First-principles data

Task: estimate the DFT (r2SCAN) result for Y₂Mo₂Ge₂C [C2/m].
Answer: shortest interatomic contact 2.002 angstrom